First-principles data

Task: estimate the AMSET (on r2SCAN's bands) result for Cd2ZnSe3 (space group Cmc21, #36) (light: lamp, lifetime: 1, gap: HSE06, bands: semilocal).
Answer: μn in the cell 448.4 cm² V⁻¹ s⁻¹ and hole mobility (μh) of the cell's absorber 20.3 cm² V⁻¹ s⁻¹

Q: What does G0W0 with spin-orbit coupling give for ZnBe2Te3 (space group Cc, #9)?
A: The computed VBM–CBM gap is 2.90 eV.

Q: What does r2SCAN give for Ca3SiBr2 (space group Immm, #71)?
A: The net spin moment is 0.00 μB per atom.

Task: estimate the r2SCAN result for the (1 0 0) surface plane of Fe6GeB2 (space group Immm, #71).
Answer: work function Φ 3.95 eV

Task: estimate the HSE06 result for Zr2N2Se (space group P63/mmc, #194).
Answer: computed min. direct gap 2.49 eV

Q: What does r2SCAN0 give for anti-Ruddlesden-Popper Sr4Sb2O (space group I4/mmm, #139)?
A: The computed min. direct gap is 2.54 eV, the computed band-gap energy (incl. SOC) is 2.20 eV, the density is 4.76 g cm⁻³ and the decomposition energy ΔEd (compound minus competing phases) is -76 meV/atom.

Task: estimate the r2SCAN result for Rh6Ga5 (space group I4/mmm, #139).
Answer: decomposition energy for Ga(s) release 1.45 eV per Ga atom

Task: estimate the r2SCAN result for Ca2GaN (space group Cmcm, #63).
Answer: net spin moment 0.00 μB per atom